TiSSe (P3m1, no. 156), at the lattice parameters of SnSSe by HSE -> calculated smallest valence-to-conduction band gap at the same k-point 0.509 eV